Calculated properties

* DySBr in No. 59, electrons: r²SCAN + SOC Seebeck coefficient at 900 K and a carrier concentration of 1e+18 cm⁻³ -770 uV/K, Seebeck coefficient at 900 K and a carrier concentration of 1e+19 cm⁻³ -572 uV/K, Seebeck coefficient at 900 K and a carrier concentration of 1e+20 cm⁻³ -377 uV/K, Seebeck coefficient at 900 K and a carrier concentration of 1e+21 cm⁻³ -194 uV/K
* RhAsS₄ in No. 12, holes: r²SCAN + SOC (remark: The undoped crystal's own electrons and holes change the coefficient by 10 μV/K or more up to 10¹⁹ per cm³ at 900 K, and the second set's often at heavier doping and lower temperature too. Those values hang on the gap, and on giving electrons and holes the same relaxation time. r2SCAN usually makes a gap too narrow. HSE06 gives these bands a gap of 1.41 eV) Seebeck coefficient at 900 K and a carrier concentration of 1e+18 cm⁻³ 147 uV/K, Seebeck coefficient at 900 K and a carrier concentration of 1e+19 cm⁻³ 569 uV/K, Seebeck coefficient at 900 K and a carrier concentration of 1e+20 cm⁻³ 428 uV/K, Seebeck coefficient at 900 K and a carrier concentration of 1e+21 cm⁻³ 231 uV/K